Computed values

Q: What does r²SCAN give for monoclinic KBiIF<sub>3</sub> (C2/m)?
A: The electron density of states mass is 2.6 m_e, the effective density of conduction states at 300 K is 1e+20 per cm³, the distance to the next conduction band is 0.15 eV, the hole mass is 0.96 m_e, the hole density of states mass is 2.9 m_e and the effective density of valence states at 300 K is 1.2e+20 per cm³.